DFT results

formula & symmetry & case & functional & net moment [μB/atom] \\
\hline
MoFePtNi & - & slab cut parallel to the (100) plane, ≈7 Å thick, Fe → Ru substitution at the outermost Fe sites & DFT-PBEsol & 0.24 \\
trigonal Ce$_{2}$O$_{2}$S & P$\bar{3}$m1 & - & HSE12s & 0.40 \\